With LAK ΔSCF on r²SCAN geometries, we obtain for an In atom (neighbours O at 2.06, 2.11, 2.17 and 2.19 Å; H at 1.81 Å; nearest metal Zn at 3.01 Å; 1.81 Å from the defect) at an O vacancy holding one H (charge -1; as H on metal; the missing O was bonded to 3 In; nearest metals In at 1.9 Å, In at 2.2 Å, In at 2.2 Å, Zn at 3.5 Å and Zn at 3.5 Å) in amorphous In-Ga-Zn oxide (In:Ga:Zn = 3:1:2) (remark: not checked against measurements; a learned potential made the glass; it may ionize in a larger cell; metals trap two of the electrons, and in HSE06 such forms are almost never as stable as charge +1; includes a lasting rearrangement of the glass; without the cell's charged background, about 0.2 eV higher per unit of positive charge) a ΔEB(In 3d) with respect to the pristine-film In average of -0.23 eV. With r²SCAN ΔSCF, we obtain for an In atom (with a share of the trapped electrons; neighbours O at 2.12, 2.32, 2.41, 2.41, 2.53 and 2.64 Å; nearest metal In at 2.87 Å; 2.83 Å from the defect) at interstitial H (charge -1; as a hydroxyl; nearest metals In at 2.5 Å, In at 2.5 Å, Zn at 2.5 Å, In at 2.8 Å and In at 3.0 Å) in amorphous 4:1:1 indium-gallium-zinc oxide (remark: not checked against measurements; a learned potential made the glass; metals trap two of the electrons, and in HSE06 such forms are almost never as stable as charge +1; includes a lasting rearrangement of the glass; without the cell's charged background, about 0.2 eV higher per unit of positive charge) a ΔEB(In 3d) with respect to the pristine-film In average of 0.09 eV. Calculations on an In atom (with a share of the trapped electrons; neighbours O at 2.16, 2.25, 2.25 and 2.27 Å; nearest metal In at 2.86 Å; 1.89 Å from the defect) at an O vacancy holding one H (charge -1; as H on metal; the missing O was bonded to 3 In and 1 Ga; nearest metals In at 1.9 Å, Ga at 2.1 Å, In at 2.1 Å, In at 2.6 Å and In at 3.3 Å) in amorphous In-Ga-O with In:Ga = 2:1 with LAK ΔSCF on r²SCAN geometries (remark: not checked against measurements; a learned potential made the glass; the structure isn't a minimum in HSE06; it may ionize in a larger cell; metals trap two of the electrons, and in HSE06 such forms are almost never as stable as charge +1; without the cell's charged background, about 0.2 eV higher per unit of positive charge) yield a ΔEB(In 3d) with respect to the pristine-film In average of -0.40 eV. Calculations on an In atom (with a share of the trapped electrons; neighbours O at 2.15, 2.21, 2.28, 2.31 and 2.34 Å; nearest metal Zn at 2.74 Å; 1.95 Å from the defect) at an O vacancy (charge 0; the missing O was bonded to 3 In and 2 Zn; nearest metals Zn at 1.6 Å, In at 1.9 Å, In at 2.4 Å, Zn at 2.4 Å and In at 2.7 Å) in amorphous In-Zn-O with In:Zn = 1:2 with r²SCAN ΔSCF (remark: not checked against measurements; a learned potential made the glass; includes a lasting rearrangement of the glass) yield a ΔEB(In 3d) with respect to the pristine-film In average of -0.41 eV. With HSE06 ΔSCF on r²SCAN geometries, we obtain for an In atom (neighbours O at 2.14, 2.15, 2.16 and 2.26 Å; H at 1.79 Å; nearest metal Zn at 3.04 Å; 1.79 Å from the defect) at an O vacancy holding one H (charge +1; as H on metal; the missing O was bonded to 4 In; nearest metals In at 2.0 Å, In at 2.4 Å, In at 2.4 Å, In at 2.9 Å and In at 3.4 Å) in amorphous In-Zn-O with In:Zn = 5:1 (remark: not checked against measurements; a learned potential made the glass; without the cell's charged background, about 0.2 eV higher per unit of positive charge) a ΔEB(In 3d) with respect to the pristine-film In average of 0.16 eV. Calculations on an In atom (with a share of the trapped electrons; neighbours O at 2.14, 2.16 and 2.18 Å; nearest metal In at 2.96 Å; 3.56 Å from the defect) at interstitial H (charge -1; as a hydroxyl; nearest metals In at 2.5 Å, Zn at 2.7 Å, Zn at 2.7 Å, In at 3.6 Å and Ga at 3.6 Å) in amorphous InGaZnO4 of low density (4.75 g/cm³) with LAK ΔSCF on r²SCAN geometries (remark: not checked against measurements; a learned potential made the glass; metals trap two of the electrons, and in HSE06 such forms are almost never as stable as charge +1; without the cell's charged background, about 0.2 eV higher per unit of positive charge) yield a ΔEB(In 3d) with respect to the pristine-film In average of -0.35 eV. Calculations on an In atom (neighbours O at 2.08, 2.10 and 2.11 Å; H at 1.77 and 2.19 Å; nearest metal Ga at 3.19 Å; 1.77 Å from the defect) at an O vacancy holding two H (charge 0; as two H on metals; the missing O was bonded to 1 In and 2 Ga; nearest metals In at 1.9 Å, Ga at 2.0 Å, Ga at 2.5 Å, Ga at 3.2 Å and Ga at 3.6 Å) in amorphous 2:3:1 indium-gallium-zinc oxide with HSE06 ΔSCF on r²SCAN geometries (remark: not checked against measurements; a learned potential made the glass; includes a lasting rearrangement of the glass) yield a ΔEB(In 3d) with respect to the pristine-film In average of 0.10 eV. Calculations on an In atom (with a share of the trapped electrons; neighbours O at 2.09, 2.12, 2.27 and 2.54 Å; nearest metal Zn at 2.54 Å; 5.04 Å from the defect) at interstitial H (charge -1; as a hydroxyl; nearest metals Zn at 2.3 Å, Zn at 2.4 Å, Zn at 2.5 Å, Zn at 2.6 Å and In at 2.8 Å) in amorphous 2:1:3 indium-gallium-zinc oxide with LAK ΔSCF on r²SCAN geometries (remark: not checked against measurements; a learned potential made the glass; metals trap two of the electrons, and in HSE06 such forms are almost never as stable as charge +1; includes a lasting rearrangement of the glass; without the cell's charged background, about 0.2 eV higher per unit of positive charge) yield a ΔEB(In 3d) with respect to the pristine-film In average of -0.49 eV. Calculations on an In atom (with a share of the trapped electrons; neighbours O at 2.06, 2.13, 2.19 and 2.28 Å; nearest metal In at 2.78 Å; 1.75 Å from the defect) at an O vacancy holding one H (charge -1; as H on metal; the missing O was bonded to 3 In; nearest metals In at 1.7 Å, In at 1.9 Å, In at 2.2 Å, In at 3.3 Å and In at 3.7 Å) in amorphous In-Zn-O with In:Zn = 2:1 with LAK ΔSCF on r²SCAN geometries (remark: not checked against measurements; a learned potential made the glass; it may ionize in a larger cell; metals trap two of the electrons, and in HSE06 such forms are almost never as stable as charge +1; without the cell's charged background, about 0.2 eV higher per unit of positive charge) yield a ΔEB(In 3d) with respect to the pristine-film In average of -0.45 eV. With HSE06 ΔSCF on r²SCAN geometries, we obtain for an In atom (neighbours O at 2.05, 2.11, 2.18 and 2.23 Å; H at 1.71 Å; nearest metal Ga at 3.21 Å; 1.71 Å from the defect) at an O vacancy holding one H (charge -1; as H on metal; the missing O was bonded to 2 In and 1 Ga; nearest metals In at 1.6 Å, Ga at 1.8 Å, In at 2.5 Å, Ga at 3.1 Å and Ga at 3.3 Å) in amorphous In-Ga-O with In:Ga = 1:2 (remark: not checked against measurements; a learned potential made the glass; metals trap two of the electrons, and in HSE06 such forms are almost never as stable as charge +1; without the cell's charged background, about 0.2 eV higher per unit of positive charge) a ΔEB(In 3d) with respect to the pristine-film In average of -0.67 eV. With HSE06 ΔSCF on r²SCAN geometries, we obtain for an In atom (with a share of the trapped electrons; neighbours O at 2.14, 2.18, 2.19 and 2.24 Å; nearest metal In at 3.04 Å; 4.88 Å from the defect) at interstitial H (charge -1; as a hydroxyl; nearest metals In at 2.3 Å, In at 2.7 Å, In at 2.7 Å, In at 2.8 Å and In at 3.1 Å) in amorphous In2O3 (remark: not checked against measurements; a learned potential made the glass; it may ionize in a larger cell; metals trap two of the electrons, and in HSE06 such forms are almost never as stable as charge +1; includes a lasting rearrangement of the glass; without the cell's charged background, about 0.2 eV higher per unit of positive charge) a ΔEB(In 3d) with respect to the pristine-film In average of -0.41 eV. Calculations on an In atom (with a share of the trapped electrons; neighbours O at 2.08, 2.18 and 2.24 Å; nearest metal In at 2.97 Å; 1.56 Å from the defect) at an O vacancy (charge 0; the missing O was bonded to 3 In; nearest metals In at 1.6 Å, In at 2.2 Å, In at 2.6 Å, In at 2.8 Å and Ga at 3.0 Å) in amorphous In-Ga-O with In:Ga = 3:1 with HSE06 ΔSCF on r²SCAN geometries (remark: not checked against measurements; a learned potential made the glass) yield a ΔEB(In 3d) with respect to the pristine-film In average of -0.09 eV. Calculations on an In atom (neighbours O at 2.03, 2.07, 2.08, 2.14 and 2.32 Å; nearest metal Ga at 2.99 Å; 2.76 Å from the defect) at interstitial H (charge +1; as a hydroxyl; nearest metals Ga at 2.5 Å, Ga at 2.6 Å, In at 2.8 Å, Ga at 2.8 Å and In at 2.9 Å) in amorphous In-Ga-O with In:Ga = 1:5 with r²SCAN ΔSCF (remark: not checked against measurements; a learned potential made the glass; without the cell's charged background, about 0.2 eV higher per unit of positive charge) yield a ΔEB(In 3d) with respect to the pristine-film In average of 0.34 eV.